{"formula": "a-Si3N4 with 4.3 NH2/nm² and 4.3 NH/nm²", "case": "Si2H6 adsorbed, simulation cell cross-section 1.16 nm²", "xc": "transition-state theory on optB88-vdW//r2SCAN+rVV10", "remark": "not checked against measurements; one patch of a glass that a learned potential made; the slab has a lower form", "Arrhenius activation energy E_a,des for desorption of the intact molecule, T = 250 °C [eV]": 0.48, "log10(k_des/s⁻¹) for molecular desorption at 150 °C": 10.1, "log10(k_des/s⁻¹) for molecular desorption at 250 °C": 11.2, "log10(k_des/s⁻¹) for molecular desorption at 350 °C": 12.0, "log10(k_des/s⁻¹) for molecular desorption at 450 °C": 12.5}
{"formula": "reaction MoO2Br2(g) + 3/2 HCHO(g) → Mo(s) + 3/2 CO2(g) + 2 HBr(g) + 1/2 H2O(g)", "xc": "ωB97M-V with measured sublimation enthalpies", "remark": "this method missed its lab check", "enthalpy of reaction at 298 K [eV]": -1.71}
{"formula": "Ru(0001) surface with a 1/4 ML p(2×2) oxygen adlayer in hcp hollow sites", "case": "C atom (bonded to H and 2 C) of intact adsorbed hexafluoroacetylacetone (enol), adsorbate coverage of 0.99 per nm²", "xc": "PBEsol ΔSCF on r2SCAN+rVV10 geometries", "remark": "not checked against measurements", "core-level C 1s binding-energy shift (relative to C bonded to H and 2 C in gaseous Hhfac, after adding the adsorbate-free surface's work function) [eV]": -2.30}
{"formula": "amorphous In-Ga-Zn oxide (In:Ga:Zn = 3:1:1)", "case": "O atom (neighbours Ga at 1.86 Å (which has 4 O), Ga at 2.06 Å (4 O), In at 2.18 Å (6 O), In at 2.33 Å (6 O); 2.35 Å from the defect) at an O vacancy (charge 0; the missing O was bonded to 1 In and 2 Ga; nearest metals Ga at 1.6 Å, In at 1.7 Å, Ga at 2.4 Å, Zn at 2.6 Å and In at 3.4 Å)", "xc": "HSE06 on r2SCAN geometries", "remark": "such values missed their lab check; a learned potential made the glass", "¹⁷O quadrupole coupling constant (C_Q) [MHz]": -2.25, "EFG asymmetry parameter η": 0.53}
{"formula": "low-density a-InGaZnO4 model with ρ = 4.75 g·cm⁻³", "case": "O atom (neighbours Zn at 1.99 Å (which has 3 O), Zn at 2.05 Å (3 O), In at 2.16 Å (5 O), In at 2.17 Å (5 O); 2.8 Å from the defect) at an O vacancy (charge 0; the missing O was bonded to 1 In and 3 Zn; nearest metals Zn at 1.6 Å, In at 1.6 Å, Zn at 2.3 Å, Zn at 3.0 Å and Zn at 3.1 Å), broadening = 1 eV, energy calibrated to expt. ZnO peak", "xc": "r2SCAN with a full core hole", "remark": "not checked against measurements; a learned potential made the glass; includes a lasting rearrangement of the glass", "oxygen K-edge photoabsorption cross section at peak 1 of 3 [Mb]": 1.02, "O K-edge absorption cross section at the 2nd of 3 peaks [Mb]": 1.03, "maximum cross-section of the 3rd of 3 peaks in the O K-edge absorption spectrum [Mb]": 0.56}
{"formula": "NiO(100) from a bare start, with 2.9 O per nm² substituted, each by 2 Cl", "case": "1.38 nm^2 surface supercell", "xc": "HSE06//r2SCAN+rVV10", "remark": "a rebuilt layer, which a real surface needn't reach", "slab VBM vs. vacuum [eV]": -7.28, "CBM of the slab vs. vacuum [eV]": -4.44}
{"formula": "aqueous half-reaction [MoO3(OH)]⁻ + 2 H2O + e⁻ ⇌ [MoO(OH)5]²⁻", "xc": "ωB97M-V/SMD//B3LYP-D4 with 12 explicit outer waters", "remark": "the method's mean absolute error on like measurements is 0.19 V", "standard reduction potential vs. SHE [V]": -0.72}
{"formula": "gallium monoarsenide", "sg": "F-43m", "case": "substitutional B on the Ga sublattice at an anti-phase boundary on (110), translated along the interface relative to the ideal geometry, total charge 0", "xc": "r2SCAN (VASP)", "relaxation volume at a bulk-like site far from the fault plane [Å3]": -21.3}
{"formula": "aqueous equilibrium [Ru(H2O)6]³⁺ + C6H6NO6³⁻ ⇌ [Ru(C6H6NO6)(H2O)2] + 4 H2O", "case": "ligand, in any protonation state: nitrilotriacetate", "xc": "ωB97M-V/SMD//B3LYP-D4 with 12 explicit outer waters", "remark": "this method missed its lab check; the method's mean absolute error on like measurements is 1.8 log units", "lg K for complex formation at 25 °C": 26.6, "standard Gibbs free energy change for the reaction at 25 °C [kJ mol⁻¹]": -151.9}
{"formula": "pair of neutral Fe and Pb atoms in vacuum", "case": "ΔE = E_pair − ΣE_atom, lowest electronic state identified", "xc": "scalar-relativistic PBE0", "remark": "not checked against measurements; lacks spin-orbit coupling, which matters here", "interaction energy ΔE_int at 1 Å [eV]": 189.8, "interaction energy ΔE_int at 1.1 Å [eV]": 124.1, "interaction energy ΔE_int at 1.2 Å [eV]": 81.62, "interaction energy ΔE_int at 1.3 Å [eV]": 53.41, "interaction energy ΔE_int at 1.4 Å [eV]": 35.13, "interaction energy ΔE_int at 1.5 Å [eV]": 22.58}
{"formula": "a-SiO2 slab with 4.1 surface OH per nm²", "case": "reaction O-H* + CoCp(CO)2 → O-Co(CO)2* + CpH (CoCp(CO)2 = dicarbonyl(cyclopentadienyl)cobalt), simulation cell cross-section 1.45 nm²", "xc": "optB88-vdW//r2SCAN+rVV10", "remark": "r2SCAN+rVV10 missed its lab check on barriers; a lower path may exist; one patch of a glass that a learned potential made; other bonds change too; the slab has a lower form", "surface reaction barrier starting from the adsorbed state [eV]": 1.92, "apparent activation energy relative to the separated reactants [eV]": 0.80}
{"formula": "a 5-atom Mo cluster on bare NiAl(110)", "case": "lowest form found, unreacted with the surface", "xc": "RPBE", "remark": "the same calculation in r2SCAN+rVV10 missed its lab check", "energy gain per atom on clustering of isolated adatoms (positive if clustering is favorable) [eV]": 1.66, "E_(N−1) + E_1 − E_N (adsorbed clusters and isolated adatom) [eV]": 1.28, "formation energy per atom with respect to bulk metal [eV]": 1.59, "E_b/n relative to isolated gas-phase atoms (positive = bound) [eV]": 4.06}
{"formula": "SiHMe3 adsorbed on Si(110), with one H on each top Si atom", "case": "coverage 0.80 per nm², intact", "xc": "r2SCAN+rVV10", "smallest interatomic distance between non-bonded adsorbate H and surface H atoms [angstrom]": 2.40}
{"formula": "the reaction NH* → H* + N* on Rh(111) precovered with 4.0 C per nm²", "case": "1.01 nm² cell", "xc": "harmonic transition-state theory on RPBE//rev-vdW-DF2", "remark": "the layer rearranges into a higher form than its reference, and a lower one may exist", "200 °C forward rate constant, log10(k/s⁻¹)": 1.6, "300 °C forward rate constant, log10(k/s⁻¹)": 3.6, "400 °C forward rate constant, log10(k/s⁻¹)": 5.1}
{"formula": "pair of neutral Al and Rb atoms in vacuum", "case": "lowest unrestricted SCF solution located", "xc": "scalar-relativistic LDA", "remark": "unlike r2SCAN's", "net unpaired electron count at an internuclear distance of 0.25 Å": 0.00, "net unpaired electron count at an internuclear distance of 0.4 Å": 0.00, "net unpaired electron count at an internuclear distance of 0.6 Å": 2, "net unpaired electron count at an internuclear distance of 0.7 Å": 2, "net unpaired electron count at an internuclear distance of 0.8 Å": 2}
{"formula": "chlorine incorporated in place of oxygen in an amorphous oxide of In, Ga and Zn in the atomic ratio 1:1:4", "case": "O site with d(O–Ga) = 1.84 Å, d(O–Zn) = 1.99, 2.25 Å and d(O–In) = 2.18 Å in the defect-free cell, ε_F at CBM, μ = ½E(Cl2) and ½E(O2)", "xc": "DFT-HSE06", "remark": "a learned potential made the glass; not checked against measurements; one site in one model", "formation energy in charge state +1 [eV]": 2.05, "formation energy in charge state -1 [eV]": 2.85}
{"formula": "polar Pca2₁ phase of HfO2 with 3.12 cat.% Ba and compensating vacancies on 1.56% of O sites", "case": "(001) layer under equibiaxial strain of +1%, one Hf31BaO63 special quasi-random cell, domain-wall-free switching through Pbcm with oxygen displaced across the cation layers", "xc": "HSE06 on r2SCAN+rVV10 geometries", "theoretical bandgap energy (at the transition state) [eV]": 4.95}
{"formula": "clean m-HfO2(-111)", "case": "Si atom (bonded to 2 N and 2 C) of intact adsorbed SiMe2(NMe2)2, adsorbate coverage of 0.76 per nm²", "xc": "r2SCAN ΔSCF on r2SCAN+rVV10 geometries", "remark": "its lab check passed, but had no case like this; at best metastable, as a reacted form is lower", "Si 2p3/2 binding energy (referenced to the vacuum level of the adsorbate-free surface, calibrated to one measured line) [eV]": 106.77}
{"formula": "the gas-phase dissociative electron attachment e⁻ + C2H4 → C2H3 + H⁻", "case": "parent molecule: ethylene", "xc": "ωB97M-V//ωB97X-D3(BJ)", "remark": "not checked against measurements", "thermochemical threshold at 0 K [eV]": 3.94}
{"formula": "In2O3 in the amorphous state", "case": "In atom (bonded to 5 O; 3.16 Å from the defect) at an O vacancy holding two H (charge 0; as two H on metals; the missing O was bonded to 4 In; nearest metals In at 2.1 Å, In at 2.4 Å, In at 2.7 Å, In at 2.8 Å and In at 3.5 Å)", "xc": "HSE06 on r2SCAN geometries", "remark": "such values missed their lab check, which had only other elements; a learned potential made the glass; includes a lasting rearrangement of the glass", "¹¹⁵In C_Q [MHz]": 266}
{"formula": "pristine (111) facet of Cu", "case": "ordered monolayer of C6H6O (R-OH → RO* + ½ H2, R = phenyl), molecules packed at 3.64 per nm², 1 to a cell", "xc": "BEEF-vdW on rev-vdW-DF2 geometries", "remark": "this kind of calculation missed its lab check; such changes were mostly too negative", "work function shift relative to the uncoated surface [eV]": -0.38}
{"formula": "amorphous organosilica (SiCOH) with a quarter of its siloxane linkages replaced by Si-CH2-Si (represented by Si32C16O48H32)", "case": "one NH3 molecule, site of lowest insertion energy in one supercell, nearest atom of the unperturbed glass 2.53 Å from its center, tightest contact H–O 2.44 Å, thermal motion neglected", "xc": "r2SCAN+rVV10", "remark": "the glass is a bond-switching model", "7th highest guest harmonic frequency in the frozen-host approximation [cm^-1]": 300, "8th highest guest harmonic frequency in the frozen-host approximation [cm^-1]": 270, "9th highest guest harmonic frequency in the frozen-host approximation [cm^-1]": 130, "10th highest guest harmonic frequency in the frozen-host approximation [cm^-1]": 110}
{"formula": "4H-carborundum", "case": "Si self-interstitial (Si(i)), 4H polytype, charge -1, spin 1/2, about C1 symmetry, nucleus: Si with 4 C at 1.83 to 1.90 Å, 2.76 Å from the atom with the most spin", "xc": "r2SCAN on HSE06 geometries", "remark": "this charge is never the stable one", "net spin within the atom's Voronoi cell [electrons]": 0.013}
{"formula": "the Cu adatom on Al-terminated θ-CuAl2(001)", "case": "ideal cut, lowest-energy termination", "xc": "DFT-r2SCAN", "remark": "not checked against measurements", "effective formation energy (stoichiometric bulk reference, 300 °C) [eV]": 0.65}
{"formula": "rutile TiO2 with 2 Sc for Ti and 1 O vacancy in 8 formula units", "case": "lowest arrangement found, (110) film clamped to the lattice of IrO2, space group Imm2, the ideal rutile cell's axes a ≤ b", "xc": "DFT-PBEsol", "remark": "the same calculation in PBEsol on the r2SCAN+rVV10 structure missed its lab check; for one orientation of the dopants", "clamped-ion permittivity ε_∞,a": 5.70, "high-frequency dielectric constant along b": 5.70, "ε_∞ (E ∥ c)": 6.29}
{"formula": "H interstitial at the SiO2/Si0.5Ge0.5(001) interface (Si0.5Ge0.5 strained to Si)", "case": "1.8 Å from interface 1 in a-SiO2, bonded to 1 Si for q = +1 and to 1 Si for q = -1", "xc": "DFT-HSE06", "remark": "one site in one model; shallow levels aren't counted", "q(E_F = E_VBM), Si0.5Ge0.5 [e]": 0.00, "q (E_F at Si0.5Ge0.5 CBM) [e]": -1}
{"formula": "bare MgO(100)", "case": "reaction Mg* + iPrOH(g) → Mg(OiPr)* + H* (on O) at a top Mg atom (originally bonded to 5 O), 1.41 nm² cell", "xc": "r2SCAN+rVV10", "remark": "not checked against measurements; a state may be metastable", "ligand-uptake reaction energy [eV]": 0.33}
{"formula": "TaC", "sg": "Fm-3m", "case": "randomly placed H atoms on C sites, 2.9 per 100 lattice sites, or 6% of the C sites", "xc": "DFT-PBEsol", "root-mean-square displacement of atoms from their ideal lattice positions [angstrom]": 0.03, "largest principal strain against the perfect crystal at equal volume (in any cell, uncertain by up to 2 points) [%]": 0.1}
{"formula": "MeNH2 adsorbed on bare C54-TiSi2(001)", "case": "molecular adsorption, coverage 0.64 nm⁻²", "xc": "r2SCAN+rVV10", "remark": "the thin slab distorts; the surface is metastable, as it has a lower form", "net Bader charge of the adsorbate [e]": 0.02, "Δφ upon adsorption [eV]": -0.52}
{"formula": "Al/Ir-terminated IrAl(110) with one Al atom 2.2 Å below the surface replaced by Si", "xc": "RPBE on rescaled rev-vdW-DF2 geometries", "remark": "the same calculation in rev-vdW-DF2 missed its lab check on pure metals", "Si_Al defect formation energy with chemical potentials from solid Si and solid Al [eV]": 0.60, "energy change on moving the impurity to this site from an equivalent site 4.4 Å below the surface [eV]": -0.33}
{"formula": "anatase TiO2", "sg": "I41/amd", "case": "Al on Ti's site, charge -1", "xc": "DFT-r2SCAN", "remark": "such values missed their lab check, which had only other elements", "initial-state chemical shift of the Ti 2p binding energy with respect to the defect-free host, averaged over 4 atoms located 3.0 Å from the center of the defect [eV]": -0.12, "initial-state chemical shift of the Ti 2p binding energy with respect to the defect-free host, averaged over 4 atoms located 3.7 Å from the center of the defect [eV]": -0.17}
{"formula": "polar orthorhombic Hf0.5Zr0.5O2 with Ti substituting for 9.38% of the cations", "case": "stress-free, Zr15Hf14Ti3O64 SQS supercell, one configuration", "xc": "r2SCAN+rVV10", "mean Born dynamical charge of Ti [e]": 5.29, "mean Born dynamical charge of Hf [e]": 5.30, "mean Born dynamical charge of Zr [e]": 5.36, "mean Born dynamical charge of O [e]": -2.66}